Simulation summary

[PBE] germanium(IV) selenide (GeSe2) (I-42d, tetragonal), (110) slab, 10.7 Å slab: surface energy γ = 0.40 J/m^2
[SevenNet-0 (machine-learned potential)] PdNiSi2 (P21/m), (110) surface, 8.6 Å film: surface energy γ = 1.12 J/m^2
[MACE-MPA-0 (machine-learned potential)] Al2AsBi (P3m1), (11-20) surface, 8.6 Å film: surface energy γ = 0.30 J/m^2
[PBE] CuPt-ordered AlGaAs2, (11-20) slab, 4.0 Å slab (remark: doubtful: it includes the strain energy of another functional's geometry): surface energy γ = 0.51 J/m^2
[LDA] PtK2C2 (P-3m1, trigonal), (11-20) slab, 12.7 Å slab (remark: doubtful: it includes the strain energy of another functional's geometry): surface energy γ = 0.53 J/m^2
[PBE] Al2NP (P3m1, trigonal), (11-20) slab, 5.2 Å slab: surface energy γ = 0.67 J/m^2
[r2SCAN+D3(BJ)-ATM] InSc3N4 (P4/mmm, tetragonal), (110) slab, 9.1 Å slab: surface energy γ = 1.41 J/m^2
[PBE] Zr2TiN3 (P-3m1, trigonal), (10-10) slab, 5.5 Å slab: surface energy γ = 2.47 J/m^2